DFT results

With r²SCAN, we obtain for an O atom (bonded to 3 Ga at 1.86 to 1.90 Å) in amorphous ternary oxide containing gallium and zinc in a mole ratio of 5 to 1 (defect-free quenched configuration #6) (remark: such values missed their lab check; a learned potential made the glass) a ¹⁷O quadrupolar coupling constant C_Q of 5.72 MHz and an EFG tensor asymmetry of 0.39.

Calculations on an O atom (bonded to 1 In and 3 Zn at 1.98 to 2.18 Å) in amorphous ternary oxide containing indium and zinc in a mole ratio of 1 to 2 (defect-free quenched configuration #3) with HSE06 on r²SCAN geometries (remark: such values missed their lab check; a learned potential made the glass) yield a ¹⁷O quadrupolar coupling constant C_Q of -2.33 MHz.

Calculations on an O atom (bonded to 1 In, 1 Ga and 2 Zn; 2.83 Å from the defect) at an O vacancy (charge +2; the missing O was bonded to 2 In and 1 Ga; nearest metals In at 2.2 Å, Ga at 2.8 Å, In at 3.0 Å, Zn at 3.2 Å and Ga at 3.3 Å) in amorphous 1:3:2 indium-gallium-zinc oxide with HSE06 on r²SCAN geometries (remark: such values missed their lab check; a learned potential made the glass) yield a ¹⁷O quadrupolar coupling constant C_Q of 1.60 MHz.

With r²SCAN, we obtain for an O atom (bonded to 3 In and 1 Ga; 2.56 Å from the defect) at an O vacancy (charge +2; the missing O was bonded to 3 In and 1 Ga; nearest metals In at 2.2 Å, In at 2.3 Å, Ga at 2.4 Å, In at 2.5 Å and In at 3.3 Å) in amorphous 2:1:1 indium-gallium-zinc oxide (remark: such values missed their lab check; a learned potential made the glass) a ¹⁷O quadrupolar coupling constant C_Q of 3.32 MHz and an EFG tensor asymmetry of 0.43.

With HSE06 on r²SCAN geometries, we obtain for an O atom (bonded to 1 In and 2 Ga at 1.86 to 2.08 Å) in amorphous 2:3:1 indium-gallium-zinc oxide (defect-free quenched configuration #6) (remark: such values missed their lab check; a learned potential made the glass) a ¹⁷O quadrupolar coupling constant C_Q of 5.62 MHz.

With HSE06 on r²SCAN geometries, we obtain for an O atom (bonded to 2 In and 1 Ga at 1.88 to 2.09 Å) in amorphous ternary oxide containing indium and gallium in a mole ratio of 1 to 5 (defect-free quenched configuration #7) (remark: such values missed their lab check; a learned potential made the glass) a ¹⁷O quadrupolar coupling constant C_Q of 6.17 MHz.

With HSE06 on r²SCAN geometries, we obtain for an O atom (bonded to 1 In and 2 Ga at 1.89 to 2.10 Å) in amorphous In-Ga-Zn oxide (In:Ga:Zn = 1:4:1) (defect-free, quenched sample 4) (remark: such values missed their lab check; a learned potential made the glass) a ¹⁷O quadrupolar coupling constant C_Q of 4.49 MHz.

With r²SCAN, we obtain for an O atom (bonded to 2 In and 2 Ga; 2.81 Å from the defect) at an O vacancy holding one H (charge -1; as H on metal; the missing O was bonded to 2 In and 1 Ga; nearest metals Ga at 1.5 Å, In at 1.8 Å, In at 2.3 Å, Ga at 3.0 Å and Ga at 3.3 Å) in amorphous ternary oxide containing indium and gallium in a mole ratio of 1 to 1 (remark: such values missed their lab check; a learned potential made the glass; it may ionize in a larger cell; metals trap two of the electrons, and in HSE06 such forms are almost never as stable as charge +1) a ¹⁷O quadrupolar coupling constant C_Q of 4.23 MHz and an EFG tensor asymmetry of 0.28.

Calculations on an O atom (bonded to 1 In and 2 Ga; 2.75 Å from the defect) at an O vacancy (charge +2; the missing O was bonded to 1 In, 1 Ga and 2 Zn; nearest metals Zn at 1.9 Å, Ga at 2.0 Å, Zn at 2.4 Å, In at 2.5 Å and Ga at 3.2 Å) in amorphous InGaZnO4 with LAK on r²SCAN geometries (remark: such values missed their lab check; a learned potential made the glass) yield a ¹⁷O quadrupolar coupling constant C_Q of 4.97 MHz.

Calculations on an O atom (bonded to 2 In and 2 Ga; 2.51 Å from the defect) at an O vacancy holding one H (charge +1; as H on metal; the missing O was bonded to 2 In and 2 Ga; nearest metals In at 1.9 Å, Ga at 2.0 Å, In at 2.1 Å, Ga at 2.9 Å and Ga at 3.6 Å) in amorphous ternary oxide containing indium and gallium in a mole ratio of 2 to 1 with HSE06 on r²SCAN geometries (remark: such values missed their lab check; a learned potential made the glass; includes a lasting rearrangement of the glass) yield a ¹⁷O quadrupolar coupling constant C_Q of 1.08 MHz.

With HSE06 on r²SCAN geometries, we obtain for an O atom (bonded to 2 In and 2 Ga at 1.94 to 2.29 Å) in amorphous 3:2:1 indium-gallium-zinc oxide (defect-free quenched configuration #5) (remark: such values missed their lab check; a learned potential made the glass) a ¹⁷O quadrupolar coupling constant C_Q of -2.26 MHz.

Calculations on an O atom (bonded to 3 In and 1 Zn; 3.72 Å from the defect) at interstitial H (charge +1; as a hydroxyl; nearest metals Ga at 2.5 Å, In at 2.6 Å, In at 2.6 Å, In at 2.9 Å and In at 3.1 Å) in amorphous 5:1:3 indium-gallium-zinc oxide with LAK on r²SCAN geometries (remark: such values missed their lab check; a learned potential made the glass) yield a ¹⁷O quadrupolar coupling constant C_Q of 1.49 MHz.